crystal & space group & observed & method & remark & formation energy per atom [eV per atom] \\
\hline
Sr2CaCu3O6 & C2/m & - & SevenNet-0 (machine-learned potential) & - & -1.76 \\
AlAsO4 & P21 & AlAsO4 (P3121): formation enthalpy -1431.1 kJ/mol (298.15 K) & DFT (LDA) & doubtful: it includes the strain energy of another functional's geometry & -2.25 \\
ordered Cd$_{0.5}$Hg$_{0.5}$Se$_{0.25}$Te$_{0.75}$ & Pm & - & PET-OMat-S (machine-learned potential) & - & -0.32 \\
Ba$_{3}$Lu$_{4}$O$_{9}$ & R32 & - & hybrid DFT (HSE06) & - & -3.33 \\
ordered Zr$_{2}$Al$_{0.25}$In$_{0.75}$ & Imm2 & - & N12 & - & -0.31 \\
SnSi$_{2}$Ge$_{3}$ & Cmc2$_{1}$ & - & SevenNet-0 (machine-learned potential) & - & 0.04 \\
YPt$_{2}$Al & R$\bar{3}$m & - & MS-PBEl & doubtful: it includes the strain energy of another functional's geometry & -1.16 \\
Ti$_{4}$CN$_{2}$ & P1 & - & r²SCAN+rVV10+SOC & doubtful: it includes the strain energy of another functional's geometry & -1.50 \\
ordered In$_{0.75}$Ga$_{0.25}$As$_{0.25}$P$_{0.25}$Sb$_{0.5}$ & Amm2 & - & DFT-PBEsol & - & -0.09 \\
MoCrAs$_{3}$P & Cm & - & PET-OMat-S (machine-learned potential) & - & -0.25 \\
Nb$_{2}$RhS$_{6}$ & C2/m & - & rMS-RPBEl & doubtful: it includes the strain energy of another functional's geometry & -0.71 \\
CaAg2S2 & P-3m1 & - & TM & doubtful: it includes the strain energy of another functional's geometry & -0.90 \\
Pd$_{2}$Pt$_{7}$AuAg & Cm & - & PET-OMat-S (machine-learned potential) & - & 0.00 \\
Ti$_{2}$VFe & P4/mmm & - & DFT-PBEsol & - & -0.18 \\
Fe$_{3}$Sn & P6$_{3}$/mmc & - & DFT-PBEsol & - & 0.02 \\
Ba$_{5}$Ta$_{2}$Nb$_{2}$O$_{15}$ & P3m1 & - & MACE-MPA-0 (machine-learned potential) & - & -3.09 \\